Calculated properties

formula	space group	system	theory	longest Be–neighbour distance in the first coordination sphere [Å]	strain perpendicular to the (010) plane [%]
Be4Te3Se	Amm2	+1% biaxial strain in the (010) plane	HSE06	2.512	-0.837